Calculated properties

HISS+SOC predicts that the (001) surface of WCr (space group Imma) (4.3 Å film) has a calculated electronic band gap of 0.00 eV.

EAM (force field) predicts that CoPtNi<sub>2</sub> (space group I4/mmm, #139) has a volume of 11.6 Å^3/atom.

r2SCAN gives a (001) slab of Fe<sub>2</sub>Pd<sub>6</sub>Ag (about 8 Å thick (on the ordered crystal's own axes)) a mean density of states in a window of roughly ±0.2 eV centred on E<sub>F</sub> of 0.568 states/eV per atom, a spin polarization near E<sub>F</sub> of -53.99 % and a maximum site-projected spin moment of 3.599 μ_B.

HSE06 predicts that the (100) face of Nb<sub>6</sub>VPt (space group I4/mmm, #139) (4.6 Å film) has a workfunction of 4.34 eV.

HSE06 predicts that the (11-20) face of HfZrCSb (space group P-3m1, #164) (5.1 Å film) has a calculated electronic band gap of 0.00 eV.

HSE12 predicts that the (101) face of V<sub>2</sub>Sn (space group I4/mmm, #139) (15.2 Å film) has a workfunction of 3.45 eV.

PBEsol predicts that the (11-20) face of UPt (space group R-3m, #166) (8.5 Å film) has a mean density of states in a window of roughly ±0.2 eV centred on E<sub>F</sub> of 2.401 states/eV per atom, a spin polarization near E<sub>F</sub> of 30.35 % and a maximum site-projected spin moment of 1.750 μ_B.

r2SCAN predicts that the (101) face of Ba<sub>3</sub>Mg<sub>2</sub>Zn (space group P4/mmm, #123) (11.7 Å film) has a γ<sub>surf</sub> of 0.50 J/m2.

r2SCAN gives Se<sub>Ag</sub> in AgNCO (space group P2<sub>1</sub>/m, #11) (1 in 8) a net magnetic moment of the simulation cell (spin only) of 1 μ_B and a maximum site-projected spin moment of 0.334 μ_B.

Stillinger-Weber (force field) predicts that the (110) face of ordered ZnSe<sub>0.5</sub>Te<sub>0.5</sub> (space group I-42d, #122) (18.6 Å film) has a γ<sub>surf</sub> of 0.82 J/m2.

r2SCAN gives the (110) face of LiScPdSn (space group F-43m, #216) (6.8 Å film) a workfunction of 2.88 eV.

HSE06 gives K2RbSb3Sn (space group Cm, No. 8) a calculated electronic band gap of 0.17 eV.

r2SCAN gives the (100) surface of YCo2Ga2 (space group P4/nmm) (4.0 Å film) a workfunction of 3.60 eV.

PET-MAD-S 1.6 (machine-learned potential) gives neutral B<sub>i</sub> in BaCa<sub>4</sub>Zn (space group P4/mmm, #123) (24-atom cell, from the pure elements) a formation energy of 0.88 eV.

BLYP gives the (010) face of FrLi<sub>2</sub>As (space group Pmmn, #59) (14.1 Å film) an ionization potential of 2.28 eV.

LDA gives Ge substituting for As (site 1 of 5) in Ga3Al4P2As5 (space group R3m) (1 in 15) (remark: doubtful: it includes the strain energy of another functional's geometry) a substitution energy of 1.21 eV.